DFT results

Crystal, Symmetry, System, Method, Remark, Average electron effective mass [m_0]
hafnium disulfide (HfS2), "R-3m, no. 166", "free-standing 2D crystal, 3 layers", HSE06+D3, -, 0.42
InBiS, C2/m, "sheet, 3 layers", r²SCAN+D3(BJ), -, 0.17
ThTlAuSeS2, Cmcm, -, TM, doubtful, 0.82
K2MgS4Sn, "I-42m, no. 121", -, GAM, -, 0.40
sulfur (S), "C2221, no. 20", -, HSE03, -, 0.68
GeHfO3, "R3m, no. 160", -, EV93, -, 0.76
ILaPt, "P-3m1, no. 164", -, HISS, -, 1.04
ScSbS3, P21/m, "sheet, 1 layer", r²SCAN+D3(BJ), -, 0.58
F6In2Ti, "C2/m, no. 12", -, DFT (PBEsol), -, 1.42
Sn3ZnO4, Amm2, "sheet, 3 layers", BEEF-vdW, -, 0.50
Ba5S6Sr, "C2/m, no. 12", -, DFT (r2SCAN), doubtful, 0.45
PtSe4Sn, "C2/m, no. 12", "free-standing 2D crystal, 2 layers", rev-vdW-DF2, -, 0.49
ordered Cd0.75Zn0.25Te, "Cm, no. 8", -, DFT (LDA), -, 0.06
N6ScY5, "C2/m, no. 12", -, DFT (r2SCAN), doubtful, 0.22
Br2CN2Pb2, "C2/m, no. 12", -, DFT (r2SCAN), -, 0.56
CCl2Lu2, "R-3m, no. 166", "free-standing 2D crystal, 2 layers", HSE06+D3, -, 0.34
BeHgS2, "R3m, no. 160", -, r²SCAN+D4, -, 0.17
La2O5Te2Zr2, "I4/mmm, no. 139", -, N12, -, 0.89
ordered Mg0.5Hg0.5S, "R-3m, no. 166", -, DFT (r2SCAN), -, 0.29
ordered BeGe0.5Si0.5AsP, "P1, no. 1", -, DFT (PBEsol), -, 0.30
Al2HgSe2Te2, "P1, no. 1", -, DFT (r2SCAN), -, 0.18
AsFrSn, "P63mc, no. 186", -, DFT (r2SCAN), -, 0.32
CaCoF4, "I41/a, no. 88", -, DFT (PBEsol), doubtful, 7.19
Cu2CdSiS2Se2, Fmm2, -, r²SCAN+SOC, -, 0.17